Calculated properties

| Crystal | Space group | Functional | Result |
|---|---|---|---|
| Ta2Mn3Fe | R-3m | r2SCAN | ω_p 2.18 eV; r.m.s. Fermi speed 1.66 ×10⁵ m/s; figure of merit ρ_0λ 18.9 ×10⁻¹⁶ Ω m²; minimum unscreened plasma frequency 2.09 eV; Drude plasma energy (maximum over directions) 2.35 eV; ρλ product along the best axis 16.7 ×10⁻¹⁶ Ω m² |
| HoFe6Sn6 | Immm | r2SCAN | ω_p 1.80 eV; r.m.s. Fermi speed 2.37 ×10⁵ m/s; figure of merit ρ_0λ 39.1 ×10⁻¹⁶ Ω m²; minimum unscreened plasma frequency 1.57 eV; Drude plasma energy (maximum over directions) 1.99 eV; ρλ product along the best axis 33.8 ×10⁻¹⁶ Ω m² |
| HfNbB3 | Cmcm | r2SCAN | ω_p 4.18 eV; r.m.s. Fermi speed 7.13 ×10⁵ m/s; figure of merit ρ_0λ 21.2 ×10⁻¹⁶ Ω m²; minimum unscreened plasma frequency 3.87 eV; Drude plasma energy (maximum over directions) 4.57 eV; ρλ product along the best axis 18.0 ×10⁻¹⁶ Ω m² |
| V2IrGe | P21/m | r2SCAN | ω_p 2.82 eV; r.m.s. Fermi speed 2.73 ×10⁵ m/s; figure of merit ρ_0λ 19.1 ×10⁻¹⁶ Ω m²; minimum unscreened plasma frequency 1.93 eV; Drude plasma energy (maximum over directions) 3.47 eV; ρλ product along the best axis 12.8 ×10⁻¹⁶ Ω m² |
| Y2RuSn2 | C2/m | r2SCAN | ω_p 2.73 eV; r.m.s. Fermi speed 3.99 ×10⁵ m/s; figure of merit ρ_0λ 29.3 ×10⁻¹⁶ Ω m²; minimum unscreened plasma frequency 1.66 eV; Drude plasma energy (maximum over directions) 3.90 eV; ρλ product along the best axis 15.9 ×10⁻¹⁶ Ω m² |
| Ca2Zn4Ga3Sn | P-4m2 | r2SCAN | ω_p 5.51 eV; r.m.s. Fermi speed 8.52 ×10⁵ m/s; figure of merit ρ_0λ 14.4 ×10⁻¹⁶ Ω m²; minimum unscreened plasma frequency 4.59 eV; Drude plasma energy (maximum over directions) 5.92 eV; ρλ product along the best axis 13.0 ×10⁻¹⁶ Ω m² |
| Pd14AuZn | Amm2 | r2SCAN | ω_p 4.50 eV; r.m.s. Fermi speed 3.31 ×10⁵ m/s; figure of merit ρ_0λ 10.0 ×10⁻¹⁶ Ω m²; minimum unscreened plasma frequency 3.53 eV; Drude plasma energy (maximum over directions) 5.05 eV; ρλ product along the best axis 8.20 ×10⁻¹⁶ Ω m² |
| ScZr2AuN | P4/mmm | r2SCAN | ω_p 3.19 eV; r.m.s. Fermi speed 4.70 ×10⁵ m/s; figure of merit ρ_0λ 23.9 ×10⁻¹⁶ Ω m²; minimum unscreened plasma frequency 2.34 eV; Drude plasma energy (maximum over directions) 3.54 eV; ρλ product along the best axis 19.8 ×10⁻¹⁶ Ω m² |
| TlV2Cl8 | C2/m | r²SCAN+U+rVV10 | ω_p 0.63 eV; r.m.s. Fermi speed 0.97 ×10⁵ m/s; figure of merit ρ_0λ 130 ×10⁻¹⁶ Ω m²; minimum unscreened plasma frequency 0.24 eV; Drude plasma energy (maximum over directions) 0.88 eV; ρλ product along the best axis 74.5 ×10⁻¹⁶ Ω m² |
| Sr2IrN2 | I4/mmm | r2SCAN | ω_p 1.61 eV; r.m.s. Fermi speed 2.04 ×10⁵ m/s; figure of merit ρ_0λ 39.6 ×10⁻¹⁶ Ω m²; minimum unscreened plasma frequency 1.60 eV; Drude plasma energy (maximum over directions) 1.62 eV; ρλ product along the best axis 37.6 ×10⁻¹⁶ Ω m² |
| SrMgRu2Ge2 | P4mm | r2SCAN | ω_p 2.12 eV; r.m.s. Fermi speed 3.08 ×10⁵ m/s; figure of merit ρ_0λ 39.8 ×10⁻¹⁶ Ω m²; minimum unscreened plasma frequency 0.90 eV; Drude plasma energy (maximum over directions) 2.51 eV; ρλ product along the best axis 30.2 ×10⁻¹⁶ Ω m² |
| MgRh5In4 | P4/mmm | r2SCAN | ω_p 4.37 eV; r.m.s. Fermi speed 7.41 ×10⁵ m/s; figure of merit ρ_0λ 22.1 ×10⁻¹⁶ Ω m²; minimum unscreened plasma frequency 3.84 eV; Drude plasma energy (maximum over directions) 4.61 eV; ρλ product along the best axis 19.8 ×10⁻¹⁶ Ω m² |
| CaNiCuP2 | I-4m2 | r2SCAN | ω_p 4.30 eV; r.m.s. Fermi speed 6.45 ×10⁵ m/s; figure of merit ρ_0λ 17.3 ×10⁻¹⁶ Ω m²; minimum unscreened plasma frequency 4.26 eV; Drude plasma energy (maximum over directions) 4.37 eV; ρλ product along the best axis 16.1 ×10⁻¹⁶ Ω m² |
| Sc6RuPd | I4/mmm | r2SCAN | ω_p 2.88 eV; r.m.s. Fermi speed 3.14 ×10⁵ m/s; figure of merit ρ_0λ 21.4 ×10⁻¹⁶ Ω m²; minimum unscreened plasma frequency 1.88 eV; Drude plasma energy (maximum over directions) 3.26 eV; ρλ product along the best axis 17.8 ×10⁻¹⁶ Ω m² |
| Mg2Cu4Au3 | C2/m | r2SCAN | ω_p 7.11 eV; r.m.s. Fermi speed 10.2 ×10⁵ m/s; figure of merit ρ_0λ 10.3 ×10⁻¹⁶ Ω m²; minimum unscreened plasma frequency 6.28 eV; Drude plasma energy (maximum over directions) 7.97 eV; ρλ product along the best axis 8.28 ×10⁻¹⁶ Ω m² |
| NbRhAs | Pnma | r2SCAN | ω_p 2.78 eV; r.m.s. Fermi speed 2.74 ×10⁵ m/s; figure of merit ρ_0λ 18.6 ×10⁻¹⁶ Ω m²; minimum unscreened plasma frequency 2.66 eV; Drude plasma energy (maximum over directions) 2.96 eV; ρλ product along the best axis 16.7 ×10⁻¹⁶ Ω m² |
| Y2ScAu | Imm2 | r2SCAN | ω_p 3.25 eV; r.m.s. Fermi speed 3.59 ×10⁵ m/s; figure of merit ρ_0λ 18.0 ×10⁻¹⁶ Ω m²; minimum unscreened plasma frequency 2.83 eV; Drude plasma energy (maximum over directions) 3.82 eV; ρλ product along the best axis 15.4 ×10⁻¹⁶ Ω m² |
| MnFePt2 | P4/mmm | r2SCAN | ω_p 3.94 eV; r.m.s. Fermi speed 4.77 ×10⁵ m/s; figure of merit ρ_0λ 17.2 ×10⁻¹⁶ Ω m²; minimum unscreened plasma frequency 3.89 eV; Drude plasma energy (maximum over directions) 3.97 eV; ρλ product along the best axis 16.5 ×10⁻¹⁶ Ω m² |
| Ca5Ga4 | C2/m | r2SCAN | ω_p 2.47 eV; r.m.s. Fermi speed 3.29 ×10⁵ m/s; figure of merit ρ_0λ 29.0 ×10⁻¹⁶ Ω m²; minimum unscreened plasma frequency 1.92 eV; Drude plasma energy (maximum over directions) 3.16 eV; ρλ product along the best axis 18.3 ×10⁻¹⁶ Ω m² |
| YAgInSn | Pmmm | r2SCAN | ω_p 5.63 eV; r.m.s. Fermi speed 9.58 ×10⁵ m/s; figure of merit ρ_0λ 15.5 ×10⁻¹⁶ Ω m²; minimum unscreened plasma frequency 5.32 eV; Drude plasma energy (maximum over directions) 5.78 eV; ρλ product along the best axis 13.7 ×10⁻¹⁶ Ω m² |
| ScFe2Ga | Pmma | r2SCAN | ω_p 3.65 eV; r.m.s. Fermi speed 3.72 ×10⁵ m/s; figure of merit ρ_0λ 15.9 ×10⁻¹⁶ Ω m²; minimum unscreened plasma frequency 3.21 eV; Drude plasma energy (maximum over directions) 4.11 eV; ρλ product along the best axis 13.9 ×10⁻¹⁶ Ω m² |
| Y6RhIn2 | P-62m | r2SCAN | ω_p 2.56 eV; r.m.s. Fermi speed 2.87 ×10⁵ m/s; figure of merit ρ_0λ 25.5 ×10⁻¹⁶ Ω m²; minimum unscreened plasma frequency 1.58 eV; Drude plasma energy (maximum over directions) 3.83 eV; ρλ product along the best axis 13.1 ×10⁻¹⁶ Ω m² |
| Pd14AgSb | P4/mmm | r2SCAN | ω_p 3.83 eV; r.m.s. Fermi speed 2.74 ×10⁵ m/s; figure of merit ρ_0λ 10.6 ×10⁻¹⁶ Ω m²; minimum unscreened plasma frequency 3.58 eV; Drude plasma energy (maximum over directions) 3.95 eV; ρλ product along the best axis 10.1 ×10⁻¹⁶ Ω m² |
| PdHf3S6 | R-3 | r2SCAN | ω_p 0.75 eV; r.m.s. Fermi speed 2.39 ×10⁵ m/s; figure of merit ρ_0λ 221 ×10⁻¹⁶ Ω m²; minimum unscreened plasma frequency 0.70 eV; Drude plasma energy (maximum over directions) 0.85 eV; ρλ product along the best axis 177 ×10⁻¹⁶ Ω m² |
| LaIrP | P213 | r2SCAN | ω_p 1.57 eV; r.m.s. Fermi speed 2.12 ×10⁵ m/s; figure of merit ρ_0λ 46.1 ×10⁻¹⁶ Ω m² |
| Nb5Ge2As | I4/mcm | r2SCAN | ω_p 4.55 eV; r.m.s. Fermi speed 5.14 ×10⁵ m/s; figure of merit ρ_0λ 12.6 ×10⁻¹⁶ Ω m²; minimum unscreened plasma frequency 4.48 eV; Drude plasma energy (maximum over directions) 4.69 eV; ρλ product along the best axis 12.5 ×10⁻¹⁶ Ω m² |
| SrCaPt2Sn4 | Amm2 | r2SCAN | ω_p 4.49 eV; r.m.s. Fermi speed 7.88 ×10⁵ m/s; figure of merit ρ_0λ 20.1 ×10⁻¹⁶ Ω m²; minimum unscreened plasma frequency 4.28 eV; Drude plasma energy (maximum over directions) 4.76 eV; ρλ product along the best axis 16.7 ×10⁻¹⁶ Ω m² |
| PtGaAl4 | I41/amd | r2SCAN | ω_p 5.60 eV; r.m.s. Fermi speed 9.79 ×10⁵ m/s; figure of merit ρ_0λ 16.8 ×10⁻¹⁶ Ω m²; minimum unscreened plasma frequency 5.53 eV; Drude plasma energy (maximum over directions) 5.75 eV; ρλ product along the best axis 16.3 ×10⁻¹⁶ Ω m² |
| SrLaAl | P63/mmc | r2SCAN | ω_p 1.23 eV; r.m.s. Fermi speed 3.04 ×10⁵ m/s; figure of merit ρ_0λ 106 ×10⁻¹⁶ Ω m²; minimum unscreened plasma frequency 1.17 eV; Drude plasma energy (maximum over directions) 1.36 eV; ρλ product along the best axis 78.6 ×10⁻¹⁶ Ω m² |
| Ti2Ga3Al | Cmmm | r2SCAN | ω_p 3.70 eV; r.m.s. Fermi speed 4.77 ×10⁵ m/s; figure of merit ρ_0λ 18.4 ×10⁻¹⁶ Ω m²; minimum unscreened plasma frequency 3.08 eV; Drude plasma energy (maximum over directions) 4.19 eV; ρλ product along the best axis 14.0 ×10⁻¹⁶ Ω m² |
| La4GaSbN | Cmcm | r²SCAN+rVV10 | ω_p 2.00 eV; r.m.s. Fermi speed 2.51 ×10⁵ m/s; figure of merit ρ_0λ 33.3 ×10⁻¹⁶ Ω m²; minimum unscreened plasma frequency 1.89 eV; Drude plasma energy (maximum over directions) 2.16 eV; ρλ product along the best axis 28.2 ×10⁻¹⁶ Ω m² |
| BaPtGa6 | P4/mmm | r2SCAN | ω_p 4.88 eV; r.m.s. Fermi speed 8.21 ×10⁵ m/s; figure of merit ρ_0λ 17.6 ×10⁻¹⁶ Ω m²; minimum unscreened plasma frequency 3.08 eV; Drude plasma energy (maximum over directions) 5.57 eV; ρλ product along the best axis 13.7 ×10⁻¹⁶ Ω m² |